## HfTiC₂ (Pmmn)
SevenNet-l3i5 (machine-learned potential) results
shear modulus (VRH average): 173.3 GPa
VRH-averaged elastic modulus E: 419.2 GPa